Relaxed structures from a DFT study of Ca on Hf's site next to S on O's site in HfO2 (P21/c)

They can include metastable forms and reference structures, such as a clean host or a free molecule. Learned potentials proposed many of the starting structures, and made any amorphous part.

A periodic cell (CaHf47O95S, charge +2), relaxed in HSE06:
144
Lattice="-4.2463 10.3485 -5.2284 4.2463 10.3485 5.2284 11.134 -5.1742 -5.2284" pbc="T T T"
Ca 7.59 7.719 -9.013
O 6.134 6.357 -7.826
O 6.604 3.81 -7.702
O 6.577 9.192 -7.696
O 8.784 6.911 -7.206
O 8.526 1.7 -7.056
O 3.365 6.892 -7.032
Hf 5.043 2.76 -6.765
Hf 5.101 7.966 -6.755
Hf 0.024 7.99 -6.741
Hf 7.312 0.208 -6.325
Hf 2.209 5.385 -6.322
Hf 2.261 10.563 -6.349
Hf 7.326 10.567 -6.339
Hf 7.138 5.28 -6.248
O 9.081 9.396 -6.149
O 8.958 -0.909 -6.022
O 3.901 4.26 -5.985
O 8.995 4.266 -6.01
O -1.152 9.496 -5.979
O 3.939 9.479 -6.019
O 10.876 -3.91 -5.409
O 5.771 11.671 -5.356
O 10.891 11.676 -5.356
O 5.745 1.343 -5.342
O 10.93 1.377 -5.344
O 0.639 6.494 -5.329
O 5.703 6.503 -5.277
O 10.94 6.505 -5.308
O 0.673 11.656 -5.342
O 6.205 3.852 -5.089
O 1.218 8.968 -5.125
O 6.257 9.008 -5.112
O 8.104 6.122 -4.551
O 8.094 11.204 -4.462
O 8.06 0.916 -4.447
O 2.943 6.027 -4.421
O 2.967 11.228 -4.431
O -2.084 11.223 -4.295
Hf -0.231 10.081 -4.171
Hf 9.739 -0.185 -4.145
Hf 4.632 4.958 -4.092
Hf 9.782 4.965 -4.14
Hf 4.687 10.123 -4.145
Hf 9.789 10.137 -4.146
Hf 9.792 15.317 -4.117
Hf 6.886 2.38 -3.686
Hf 12.019 2.39 -3.703
Hf 1.797 7.491 -3.674
Hf 6.9 7.549 -3.712
Hf 1.833 12.732 -3.73
Hf 6.888 12.708 -3.727
Hf 12.01 12.699 -3.699
Hf 12.057 7.529 -3.642
O -1.587 8.539 -3.496
O 8.603 -1.719 -3.418
O 8.575 3.525 -3.391
O 3.492 8.623 -3.404
O 8.618 8.647 -3.432
O 8.576 13.809 -3.42
O 3.473 13.866 -3.388
O 3.431 3.512 -3.299
O 10.444 1.311 -2.75
S -2.161 10.678 -2.756
O 5.326 1.272 -2.722
O 0.208 6.413 -2.708
O 5.336 6.426 -2.704
O 10.448 6.417 -2.725
O 5.302 11.609 -2.74
O 10.434 11.557 -2.742
O 0.294 11.687 -2.735
O 5.312 16.79 -2.728
O 0.446 14.319 -2.607
O 5.82 -1.239 -2.508
O 0.692 3.908 -2.508
O 5.784 3.913 -2.489
O 10.942 3.918 -2.516
O 0.719 9.085 -2.505
O 5.809 9.093 -2.506
O 10.923 9.072 -2.512
O 5.81 14.269 -2.511
O 7.677 6.853 -1.863
O 7.622 12.012 -1.863
O 2.511 1.667 -1.77
O 7.663 1.712 -1.832
O 12.768 1.714 -1.818
O 2.563 6.812 -1.782
O 12.771 6.865 -1.81
O 2.516 12.103 -1.8
O 2.549 17.266 -1.803
Hf 4.244 7.986 -1.554
Hf -0.905 2.809 -1.516
Hf 4.219 2.778 -1.497
Hf 9.38 2.807 -1.537
Hf -0.895 7.951 -1.539
Hf 9.363 7.979 -1.533
Hf 4.251 13.156 -1.521
Hf -0.673 13.173 -1.358
Hf 1.297 0.177 -1.114
Hf 1.3 5.343 -1.056
Hf 6.513 5.374 -1.114
Hf 11.584 5.378 -1.075
Hf 1.383 10.555 -1.078
Hf 6.45 10.555 -1.085
Hf 1.372 15.803 -1.083
O 8.181 4.287 -0.786
O 13.296 4.282 -0.786
O 8.152 9.446 -0.784
O 3.065 9.472 -0.81
O 3.029 14.65 -0.809
O 2.939 4.1 -0.529
O 4.897 6.505 -0.126
O 10.014 6.508 -0.114
O 4.887 11.668 -0.117
O 0.095 3.977 -0.005
O 10.484 3.84 0.103
O 5.388 3.86 0.093
O 5.37 9.005 0.114
O 10.473 9.026 0.11
O 0.216 9.05 0.1
O 0.298 14.208 0.135
O 5.349 14.178 0.112
O 0.262 19.374 0.146
O 12.326 6.048 0.804
O 7.204 6.078 0.782
O 2.096 11.213 0.802
O 7.219 11.263 0.784
O 2.064 16.382 0.782
O 2.061 5.945 0.897
Hf 3.921 5.156 0.991
Hf 8.934 4.977 1.089
Hf 3.805 10.137 1.086
Hf 8.926 10.155 1.079
Hf 3.796 15.301 1.084
Hf 6.082 7.599 1.538
Hf 11.142 7.551 1.521
Hf 6.006 12.716 1.544
O 2.629 8.616 1.798
O 2.615 13.812 1.829
O 7.744 8.687 1.856
O 4.506 6.5 2.497
O 4.458 11.603 2.483
O 4.929 9.114 2.738
Hf 3.329 7.981 3.706

A periodic cell (CaHf47O95S), relaxed in HSE06:
144
Lattice="-4.2463 10.3485 -5.2284 4.2463 10.3485 5.2284 11.134 -5.1742 -5.2284" pbc="T T T"
Hf 7.723 7.58 -8.95
O 6.192 6.486 -8.019
O 6.552 3.759 -7.864
O 6.706 9.081 -7.706
O 8.521 1.683 -7.066
O 3.411 6.871 -7.052
Hf 5.062 2.765 -6.766
O 8.615 6.864 -6.756
Hf 5.126 7.95 -6.735
Hf -0.009 7.995 -6.747
Ca 7.223 5.158 -6.381
Hf 7.327 0.193 -6.336
Hf 2.209 5.394 -6.323
Hf 2.207 10.568 -6.339
Hf 7.345 10.589 -6.321
O 9.113 9.574 -6.08
O 9.049 -0.897 -6.009
O 3.899 4.288 -6.021
O -1.206 9.471 -5.985
O 3.903 9.458 -6.024
O 9.179 4.215 -5.925
O 10.904 -3.833 -5.355
O 5.757 1.263 -5.371
O 0.637 6.511 -5.356
O 0.638 11.68 -5.357
O 5.745 11.711 -5.355
O 10.905 1.311 -5.346
O 10.912 11.7 -5.329
O 5.701 6.566 -5.194
O 6.109 3.73 -5.065
S 8.641 7.004 -5.085
O 1.12 9.027 -5.114
O 6.21 9.1 -5.113
O 8.097 0.912 -4.459
O 2.95 11.259 -4.468
O 8.085 11.273 -4.463
O 2.929 6.046 -4.424
O -2.197 11.234 -4.349
Hf 9.972 4.857 -4.186
Hf 4.622 10.173 -4.157
Hf 9.778 -0.205 -4.135
Hf 4.651 4.958 -4.14
Hf -0.463 10.144 -4.121
Hf 9.765 10.133 -4.14
Hf 9.782 15.294 -4.138
Hf 12.075 2.339 -3.692
Hf 6.889 2.37 -3.712
Hf 12.074 7.527 -3.72
Hf 1.769 7.551 -3.713
Hf 1.781 12.738 -3.722
Hf 6.866 12.726 -3.719
Hf 12.005 12.719 -3.702
Hf 6.683 7.681 -3.642
O 8.603 -1.68 -3.385
O 3.458 3.481 -3.377
O 8.569 3.598 -3.393
O 3.481 8.645 -3.399
O -1.658 8.652 -3.39
O -1.636 13.768 -3.354
O 3.473 13.859 -3.399
O 8.501 13.866 -3.397
O 8.472 8.811 -3.274
O 10.475 6.411 -2.79
O 0.226 11.634 -2.753
O 5.333 1.266 -2.743
O 10.457 1.257 -2.735
O 0.22 6.416 -2.744
O 5.263 6.438 -2.656
O 10.443 11.54 -2.733
O 5.307 11.609 -2.734
O 5.337 16.796 -2.744
O 5.803 -1.25 -2.506
O 0.679 3.909 -2.482
O 5.793 3.928 -2.486
O 10.96 3.889 -2.51
O 10.907 9.035 -2.506
O 0.677 9.096 -2.511
O 5.748 9.105 -2.471
O 0.725 14.292 -2.498
O 5.788 14.274 -2.501
O 7.712 6.718 -2.07
O 2.562 12.046 -1.86
O 2.528 1.695 -1.803
O 7.662 1.702 -1.845
O 12.777 1.733 -1.815
O 2.489 6.893 -1.792
O 12.785 6.867 -1.835
O 7.632 12.003 -1.848
O 2.549 17.213 -1.833
Hf 9.337 7.967 -1.559
Hf -0.897 2.797 -1.528
Hf 4.227 2.804 -1.523
Hf 9.346 2.826 -1.538
Hf 4.196 7.949 -1.481
Hf -0.891 7.953 -1.539
Hf -0.761 13.211 -1.495
Hf 4.244 13.161 -1.528
Hf 1.333 0.213 -1.063
Hf 1.331 5.378 -1.09
Hf 6.455 5.386 -1.099
Hf 11.589 5.393 -1.096
Hf 1.419 10.548 -1.131
Hf 6.455 10.56 -1.062
Hf 1.358 15.768 -1.066
O 3.035 4.277 -0.765
O 8.135 4.259 -0.763
O 13.295 4.291 -0.792
O 3.1 9.474 -0.78
O 3.043 14.627 -0.783
O 8.105 9.36 -0.72
O 10.007 6.497 -0.152
O -0.001 11.656 -0.175
O 4.878 6.487 -0.081
O 4.909 11.676 -0.11
O 0.231 3.833 0.132
O 5.36 3.852 0.119
O 10.472 3.864 0.095
O 0.377 8.987 0.131
O 5.381 9 0.132
O 10.487 9.001 0.105
O 0.256 14.209 0.131
O 5.366 14.189 0.12
O 0.243 19.385 0.094
O 7.253 6.139 0.715
O 2.081 6.013 0.812
O 12.327 6.076 0.769
O 2.168 11.23 0.807
O 7.228 11.25 0.784
O 2.105 16.411 0.787
Hf 3.788 4.941 1.109
Hf 8.92 4.975 1.075
Hf 3.828 10.13 1.112
Hf 8.923 10.116 1.084
Hf 3.804 15.308 1.084
Hf 6.025 7.549 1.538
Hf 11.156 7.549 1.519
Hf 6.024 12.719 1.539
O 2.651 8.616 1.816
O 2.616 13.828 1.83
O 7.711 8.676 1.871
O 4.457 6.431 2.516
O 4.466 11.604 2.511
O 4.947 9.097 2.747
Hf 3.368 7.983 3.71

A periodic cell (CaHf47O95S, charge -2), relaxed in HSE06:
144
Lattice="-4.2463 10.3485 -5.2284 4.2463 10.3485 5.2284 11.134 -5.1742 -5.2284" pbc="T T T"
Hf 7.787 7.532 -8.879
O 6.123 6.488 -8.035
O 6.604 3.81 -7.847
O 6.682 9.091 -7.715
O 8.508 1.711 -7.027
O 3.359 6.916 -7.033
O 8.537 7.009 -7.033
Hf 5.103 2.797 -6.765
Hf -0.013 7.972 -6.768
Hf 5.118 7.952 -6.754
Hf 7.33 0.187 -6.326
Ca 7.338 5.303 -6.338
Hf 2.219 5.393 -6.307
Hf 2.192 10.564 -6.328
Hf 7.344 10.562 -6.304
O 3.933 4.344 -6.052
O 9.066 -0.885 -6.035
O 9.282 4.29 -5.968
O -1.179 9.482 -6.041
O 3.917 9.496 -6.039
O 9.082 9.516 -6.034
O 10.91 -3.857 -5.36
O 5.776 1.27 -5.36
O 10.893 1.304 -5.328
O 0.627 6.515 -5.35
O 10.909 6.481 -5.315
O 0.625 11.685 -5.348
O 5.754 11.696 -5.339
O 10.893 11.682 -5.325
O 5.631 6.649 -5.237
O 6.109 3.687 -5.109
O 1.121 9.015 -5.121
O 6.23 9.109 -5.108
O 8.042 0.795 -4.415
O 2.927 6.024 -4.404
O -2.173 11.203 -4.412
O 2.912 11.224 -4.425
O 8.068 11.217 -4.398
Hf 4.732 4.989 -4.155
Hf 4.614 10.181 -4.151
Hf 9.797 -0.234 -4.132
Hf 10.007 4.834 -4.127
Hf -0.457 10.125 -4.136
Hf 9.787 10.113 -4.135
Hf 9.808 15.308 -4.131
Hf 12.078 2.318 -3.681
Hf 6.928 2.36 -3.723
S 7.77 5.603 -3.693
Hf 1.779 7.54 -3.704
Hf 12.03 7.548 -3.685
Hf 1.752 12.744 -3.707
Hf 6.883 12.738 -3.703
Hf 12.002 12.726 -3.691
Hf 6.713 7.732 -3.626
O 8.824 3.18 -3.499
O 8.593 -1.709 -3.423
O 3.48 3.481 -3.421
O -1.634 8.616 -3.418
O 3.485 8.637 -3.415
O 8.578 8.592 -3.437
O -1.6 13.817 -3.442
O 3.501 13.779 -3.442
O 8.547 13.842 -3.422
O 10.502 1.21 -2.7
O 5.337 1.256 -2.743
O 0.218 6.403 -2.739
O 10.508 6.409 -2.706
O 5.211 6.477 -2.655
O 0.204 11.605 -2.728
O 5.3 11.631 -2.729
O 10.439 11.56 -2.726
O 5.313 16.779 -2.738
O 5.796 -1.249 -2.51
O 0.684 3.909 -2.492
O 5.773 3.9 -2.488
O 11.007 3.887 -2.485
O 0.684 9.096 -2.513
O 10.909 9.068 -2.508
O 5.727 9.171 -2.476
O 0.706 14.277 -2.509
O 5.784 14.283 -2.501
O 2.515 1.722 -1.811
O 7.618 1.739 -1.78
O 12.799 1.715 -1.785
O 2.47 6.928 -1.771
O 12.792 6.888 -1.8
O 2.508 12.077 -1.812
O 7.592 12.108 -1.794
O 2.511 17.247 -1.811
Hf -0.878 2.792 -1.514
Hf 4.236 2.822 -1.537
Hf 9.365 2.775 -1.54
O 7.422 7.216 -1.509
Hf -0.879 7.959 -1.523
Hf 4.203 7.969 -1.482
Hf 9.297 7.967 -1.515
Hf -0.911 13.142 -1.539
Hf 4.229 13.156 -1.533
Hf 6.505 5.43 -1.154
Hf 1.339 0.218 -1.088
Hf 1.331 5.374 -1.08
Hf 11.595 5.395 -1.073
Hf 1.343 10.564 -1.095
Hf 6.456 10.596 -1.065
Hf 1.328 15.741 -1.078
O 8.21 4.327 -0.853
O 3.06 4.316 -0.811
O 13.319 4.306 -0.805
O 3.076 9.526 -0.807
O 8.231 9.599 -0.849
O 3.051 14.658 -0.815
O 4.873 6.512 -0.084
O 9.981 6.493 -0.124
O 4.888 11.7 -0.106
O 0.241 3.833 0.126
O 5.378 3.849 0.097
O 10.491 3.847 0.105
O 0.434 8.946 0.122
O 5.367 9.028 0.125
O 10.471 8.977 0.098
O 0.241 14.186 0.123
O 5.357 14.198 0.112
O 0.263 19.365 0.084
O 2.093 6.019 0.808
O 7.166 5.973 0.835
O 12.305 6.047 0.799
O 2.081 11.221 0.814
O 7.193 11.218 0.823
O 2.073 16.381 0.805
Hf 3.832 4.96 1.082
Hf 8.912 4.958 1.078
Hf 3.802 10.141 1.097
Hf 8.932 10.148 1.07
Hf 3.789 15.308 1.083
Hf 6.033 7.533 1.507
Hf 11.139 7.544 1.525
Hf 6.031 12.744 1.537
O 2.657 8.611 1.813
O 7.756 8.61 1.77
O 2.62 13.807 1.816
O 4.455 6.43 2.517
O 4.453 11.606 2.499
O 4.952 9.099 2.723
Hf 3.38 7.985 3.709

A periodic cell (CaHf47O95S, charge +2), relaxed in DD-r2SCAN (22% exact exchange):
144
Lattice="-4.2408 10.328 -5.2028 4.2408 10.328 5.2028 11.0645 -5.164 -5.2028" pbc="T T T"
Ca 7.539 7.714 -8.971
O 6.081 6.347 -7.787
O 6.552 3.805 -7.666
O 6.525 9.176 -7.662
O 8.717 6.888 -7.164
O 8.451 1.714 -7.007
O 3.316 6.897 -6.982
Hf 5.001 2.752 -6.732
Hf 5.057 7.948 -6.723
Hf 0.004 7.97 -6.708
Hf 7.255 0.206 -6.295
Hf 2.178 5.371 -6.292
Hf 2.23 10.539 -6.319
Hf 7.27 10.543 -6.308
Hf 7.085 5.269 -6.217
O 9.025 9.385 -6.135
O 8.909 -0.886 -6.013
O 3.878 4.271 -5.974
O 8.938 4.264 -5.984
O -1.153 9.493 -5.965
O 3.915 9.479 -6.007
O 10.804 -3.899 -5.374
O 5.694 1.343 -5.312
O 10.853 1.374 -5.313
O 0.614 6.483 -5.298
O 10.864 6.491 -5.279
O 0.651 11.636 -5.315
O 5.72 11.649 -5.324
O 10.815 11.654 -5.325
O 5.655 6.493 -5.249
O 6.162 3.841 -5.065
O 1.203 8.947 -5.106
O 6.216 8.988 -5.092
O 8.042 6.097 -4.514
O 7.992 0.895 -4.406
O 2.9 5.996 -4.384
O 2.922 11.182 -4.388
O 8.029 11.162 -4.425
O -2.085 11.204 -4.28
Hf -0.239 10.061 -4.153
Hf 9.681 -0.182 -4.123
Hf 4.598 4.952 -4.071
Hf 9.724 4.955 -4.118
Hf 4.652 10.106 -4.124
Hf 9.732 10.119 -4.125
Hf 9.734 15.291 -4.096
Hf 6.839 2.379 -3.668
Hf 11.949 2.387 -3.685
Hf 1.776 7.479 -3.657
Hf 6.853 7.538 -3.693
Hf 1.81 12.711 -3.713
Hf 6.842 12.686 -3.709
Hf 11.941 12.677 -3.681
Hf 11.986 7.516 -3.626
O -1.574 8.505 -3.495
O 8.564 -1.735 -3.419
O 8.533 3.502 -3.385
O 3.479 8.585 -3.403
O 8.579 8.612 -3.431
O 3.464 13.813 -3.391
O 8.538 13.762 -3.424
O 3.415 3.489 -3.299
S -2.164 10.659 -2.751
O 5.286 1.267 -2.706
O 10.378 1.307 -2.732
O 0.194 6.398 -2.69
O 5.295 6.411 -2.686
O 10.383 6.403 -2.707
O 10.367 11.534 -2.723
O 5.26 11.583 -2.721
O 0.278 11.662 -2.722
O 5.271 16.755 -2.709
O 0.45 14.286 -2.595
O 5.789 -1.235 -2.501
O 0.686 3.902 -2.5
O 5.753 3.907 -2.479
O 10.887 3.911 -2.508
O 0.715 9.069 -2.496
O 5.779 9.077 -2.498
O 10.868 9.057 -2.505
O 5.781 14.242 -2.503
O 2.484 1.676 -1.754
O 7.603 1.729 -1.802
O 12.687 1.729 -1.791
O 2.533 6.815 -1.755
O 7.618 6.86 -1.834
O 12.687 6.873 -1.784
O 7.563 12.009 -1.838
O 2.477 12.106 -1.768
O 2.514 17.252 -1.776
Hf -0.904 2.8 -1.508
Hf 4.197 2.769 -1.49
Hf 9.33 2.799 -1.527
Hf -0.894 7.932 -1.53
Hf 4.221 7.967 -1.544
Hf 9.314 7.96 -1.525
Hf 4.227 13.126 -1.513
Hf -0.671 13.141 -1.353
Hf 1.287 0.177 -1.11
Hf 1.287 5.329 -1.052
Hf 6.475 5.362 -1.107
Hf 11.523 5.364 -1.071
Hf 1.372 10.531 -1.074
Hf 6.413 10.532 -1.082
Hf 1.36 15.767 -1.078
O 8.152 4.299 -0.797
O 13.245 4.295 -0.802
O 8.123 9.447 -0.798
O 3.064 9.475 -0.825
O 3.029 14.643 -0.825
O 2.927 4.1 -0.536
O 4.864 6.495 -0.119
O 9.958 6.497 -0.109
O 4.855 11.646 -0.112
O 0.095 3.967 -0.008
O 10.439 3.83 0.098
O 5.364 3.852 0.091
O 0.222 9.029 0.094
O 5.349 8.985 0.109
O 10.428 9.006 0.104
O 5.329 14.149 0.106
O 0.303 14.177 0.129
O 0.27 19.336 0.143
O 7.155 6.044 0.8
O 12.253 6.016 0.817
O 2.072 11.168 0.818
O 7.172 11.222 0.794
O 2.041 16.329 0.796
O 2.036 5.91 0.915
Hf 3.899 5.143 0.994
Hf 8.894 4.97 1.085
Hf 3.79 10.118 1.083
Hf 8.886 10.137 1.074
Hf 3.781 15.274 1.08
Hf 11.09 7.539 1.513
Hf 6.052 7.585 1.531
Hf 5.978 12.693 1.534
O 2.636 8.575 1.769
O 7.724 8.648 1.829
O 2.623 13.762 1.8
O 4.482 6.481 2.492
O 4.435 11.578 2.477
O 4.918 9.097 2.72
Hf 3.326 7.963 3.69

A periodic cell (CaHf47O95S), relaxed in DD-r2SCAN (22% exact exchange):
144
Lattice="-4.2408 10.328 -5.2028 4.2408 10.328 5.2028 11.0645 -5.164 -5.2028" pbc="T T T"
Hf 7.66 7.562 -8.905
O 6.126 6.472 -7.976
O 6.5 3.753 -7.832
O 6.654 9.064 -7.674
O 8.443 1.701 -7.016
O 3.356 6.877 -7.003
Hf 5.019 2.756 -6.735
O 8.54 6.861 -6.739
Hf 5.078 7.932 -6.704
Hf -0.029 7.975 -6.715
Ca 7.165 5.149 -6.356
Hf 7.27 0.191 -6.308
Hf 2.176 5.379 -6.295
Hf 2.175 10.544 -6.311
Hf 7.287 10.565 -6.294
O 9.059 9.564 -6.069
O 9 -0.875 -6.001
O 3.874 4.297 -6.011
O -1.206 9.471 -5.975
O 3.876 9.457 -6.013
O 9.129 4.232 -5.921
O 10.827 -3.826 -5.325
O 5.704 1.261 -5.343
O 10.827 1.312 -5.317
O 0.61 6.499 -5.326
O 0.611 11.659 -5.329
O 5.691 11.689 -5.327
O 10.833 11.678 -5.302
O 5.649 6.554 -5.171
S 8.571 6.997 -5.073
O 1.105 9.007 -5.097
O 6.166 9.081 -5.093
O 6.067 3.72 -5.046
O 8.031 0.895 -4.424
O 2.885 6.014 -4.387
O 2.905 11.216 -4.429
O 8.019 11.236 -4.434
O -2.212 11.193 -4.317
Hf 9.912 4.856 -4.175
Hf 9.719 -0.202 -4.117
Hf 4.615 4.949 -4.121
Hf -0.472 10.127 -4.104
Hf 9.705 10.117 -4.123
Hf 4.587 10.156 -4.136
Hf 9.721 15.267 -4.121
Hf 12.001 2.338 -3.679
Hf 6.84 2.368 -3.696
Hf 1.746 7.539 -3.697
Hf 12.002 7.515 -3.705
Hf 1.76 12.715 -3.707
Hf 6.817 12.703 -3.704
Hf 11.934 12.697 -3.688
Hf 6.635 7.668 -3.625
O 8.56 -1.694 -3.389
O 3.441 3.455 -3.38
O 8.522 3.584 -3.394
O -1.646 8.614 -3.397
O 3.466 8.606 -3.401
O -1.628 13.726 -3.357
O 3.458 13.813 -3.401
O 8.46 13.819 -3.401
O 8.42 8.792 -3.263
O 10.406 6.401 -2.778
O 5.29 1.262 -2.727
O 10.388 1.254 -2.72
O 0.202 6.401 -2.728
O 10.375 11.516 -2.718
O 0.211 11.608 -2.739
O 5.264 11.585 -2.718
O 5.293 16.761 -2.728
O 5.222 6.423 -2.641
O 5.772 -1.246 -2.501
O 0.673 3.903 -2.477
O 5.76 3.922 -2.481
O 10.903 3.886 -2.509
O 10.851 9.021 -2.503
O 0.672 9.08 -2.507
O 5.712 9.091 -2.461
O 5.757 14.248 -2.496
O 0.718 14.265 -2.493
O 7.66 6.711 -2.054
O 2.493 1.712 -1.779
O 7.605 1.716 -1.824
O 12.692 1.749 -1.794
O 2.453 6.901 -1.765
O 12.699 6.876 -1.809
O 2.527 12.044 -1.833
O 7.576 11.993 -1.827
O 2.513 17.198 -1.805
Hf 9.287 7.95 -1.554
Hf -0.897 2.788 -1.521
Hf 4.201 2.795 -1.518
Hf 9.296 2.819 -1.534
Hf -0.891 7.935 -1.534
Hf 4.168 7.931 -1.472
Hf 4.218 13.131 -1.521
Hf -0.759 13.18 -1.496
Hf 1.319 0.209 -1.061
Hf 1.316 5.364 -1.086
Hf 6.416 5.371 -1.095
Hf 11.525 5.38 -1.096
Hf 1.406 10.523 -1.13
Hf 6.415 10.536 -1.058
Hf 1.343 15.732 -1.062
O 3.03 4.29 -0.782
O 8.101 4.264 -0.773
O 13.24 4.303 -0.811
O 3.099 9.481 -0.798
O 3.038 14.618 -0.798
O 8.066 9.35 -0.725
O -0.005 11.633 -0.176
O 4.846 6.476 -0.078
O 9.949 6.486 -0.15
O 4.875 11.655 -0.106
O 0.235 3.822 0.125
O 5.337 3.842 0.112
O 10.427 3.854 0.085
O 0.378 8.967 0.12
O 5.358 8.978 0.127
O 10.44 8.982 0.096
O 0.257 14.177 0.122
O 5.345 14.158 0.112
O 0.245 19.342 0.087
O 7.206 6.111 0.725
O 2.054 5.98 0.824
O 12.253 6.045 0.779
O 2.14 11.182 0.823
O 7.179 11.21 0.796
O 2.078 16.354 0.801
Hf 3.772 4.935 1.101
Hf 8.88 4.967 1.068
Hf 3.812 10.112 1.106
Hf 8.88 10.098 1.079
Hf 3.789 15.28 1.078
Hf 5.995 7.537 1.531
Hf 11.101 7.537 1.508
Hf 5.994 12.697 1.53
O 2.657 8.575 1.783
O 7.688 8.641 1.848
O 2.623 13.778 1.8
O 4.434 6.414 2.507
O 4.442 11.579 2.503
O 4.933 9.08 2.728
Hf 3.361 7.962 3.69

A periodic cell (CaHf47O95S, charge -2), relaxed in DD-r2SCAN (22% exact exchange):
144
Lattice="-4.2408 10.328 -5.2028 4.2408 10.328 5.2028 11.0645 -5.164 -5.2028" pbc="T T T"
Hf 7.721 7.519 -8.838
O 6.064 6.471 -7.99
O 6.553 3.803 -7.812
O 6.63 9.075 -7.685
O 8.432 1.727 -6.975
O 3.307 6.922 -6.983
O 8.457 7.017 -6.981
Hf 5.059 2.787 -6.732
Hf 5.074 7.933 -6.723
Hf -0.032 7.952 -6.735
Hf 7.273 0.183 -6.296
Ca 7.28 5.292 -6.312
Hf 2.188 5.378 -6.278
Hf 2.162 10.539 -6.299
Hf 7.288 10.537 -6.275
O 9.018 -0.862 -6.025
O 9.233 4.303 -5.958
O 3.91 4.353 -6.043
O -1.178 9.481 -6.029
O 3.892 9.495 -6.027
O 9.035 9.517 -6.023
O 10.836 -3.849 -5.329
O 5.726 1.268 -5.33
O 10.818 1.302 -5.298
O 0.602 6.502 -5.318
O 10.837 6.471 -5.286
O 0.599 11.663 -5.318
O 5.703 11.673 -5.308
O 10.817 11.659 -5.294
O 5.583 6.635 -5.211
O 6.068 3.678 -5.089
O 1.107 8.994 -5.103
O 6.188 9.086 -5.09
O 7.975 0.774 -4.375
O 2.887 5.992 -4.368
O -2.19 11.159 -4.374
O 2.869 11.18 -4.386
O 8 11.173 -4.36
Hf 9.737 -0.23 -4.113
Hf 9.949 4.83 -4.112
Hf 4.695 4.979 -4.136
Hf -0.465 10.107 -4.116
Hf 9.727 10.096 -4.114
Hf 4.581 10.162 -4.131
Hf 9.748 15.279 -4.111
Hf 12.005 2.315 -3.665
Hf 6.882 2.359 -3.705
S 7.721 5.589 -3.672
Hf 1.758 7.527 -3.687
Hf 11.959 7.536 -3.668
Hf 1.731 12.72 -3.691
Hf 6.835 12.713 -3.685
Hf 11.933 12.703 -3.674
Hf 6.67 7.715 -3.614
O 8.78 3.164 -3.498
O 8.553 -1.727 -3.427
O 3.463 3.453 -3.424
O -1.621 8.578 -3.419
O 3.47 8.599 -3.416
O 8.535 8.558 -3.433
O 3.486 13.731 -3.441
O -1.587 13.764 -3.445
O 8.509 13.79 -3.426
O 10.436 1.206 -2.682
O 5.296 1.25 -2.726
O 0.202 6.388 -2.72
O 10.443 6.395 -2.689
O 10.374 11.535 -2.709
O 0.189 11.579 -2.711
O 5.259 11.603 -2.711
O 5.272 16.742 -2.719
O 5.174 6.459 -2.64
O 5.765 -1.246 -2.504
O 0.679 3.902 -2.486
O 5.739 3.889 -2.48
O 10.95 3.882 -2.48
O 0.68 9.078 -2.508
O 10.852 9.052 -2.501
O 5.696 9.153 -2.47
O 0.699 14.249 -2.501
O 5.754 14.255 -2.495
O 2.482 1.736 -1.787
O 12.715 1.731 -1.76
O 7.563 1.753 -1.757
O 12.71 6.895 -1.773
O 2.475 12.072 -1.785
O 7.534 12.103 -1.768
O 2.479 17.231 -1.785
O 2.439 6.931 -1.746
Hf -0.877 2.783 -1.506
Hf 4.211 2.81 -1.53
Hf 9.316 2.767 -1.534
O 7.372 7.207 -1.487
Hf -0.879 7.94 -1.514
Hf 4.178 7.95 -1.475
Hf 9.246 7.944 -1.508
Hf -0.91 13.11 -1.53
Hf 4.205 13.125 -1.525
Hf 1.327 0.212 -1.084
Hf 1.319 5.359 -1.076
Hf 6.465 5.412 -1.147
Hf 11.534 5.38 -1.069
Hf 1.332 10.538 -1.093
Hf 6.42 10.569 -1.062
Hf 1.316 15.705 -1.074
O 8.176 4.329 -0.857
O 8.198 9.592 -0.863
O 3.055 4.325 -0.825
O 13.266 4.318 -0.821
O 3.071 9.525 -0.822
O 3.047 14.648 -0.829
O 4.842 6.499 -0.08
O 9.926 6.48 -0.118
O 4.856 11.676 -0.101
O 0.245 3.822 0.12
O 5.358 3.84 0.092
O 10.445 3.835 0.098
O 0.435 8.924 0.113
O 5.345 9.007 0.118
O 10.425 8.956 0.09
O 0.245 14.155 0.117
O 5.336 14.166 0.105
O 0.267 19.322 0.079
O 7.12 5.942 0.847
O 2.069 5.984 0.822
O 12.233 6.012 0.812
O 2.056 11.175 0.829
O 7.145 11.172 0.835
O 2.051 16.327 0.819
Hf 8.871 4.948 1.074
Hf 3.816 4.951 1.078
Hf 3.787 10.122 1.091
Hf 8.892 10.129 1.064
Hf 3.776 15.28 1.078
Hf 6.006 7.521 1.497
Hf 11.086 7.53 1.516
Hf 6.003 12.718 1.527
O 7.736 8.572 1.744
O 2.663 8.571 1.784
O 2.627 13.757 1.788
O 4.434 6.414 2.508
O 4.431 11.579 2.491
O 4.941 9.081 2.703
Hf 3.375 7.963 3.69
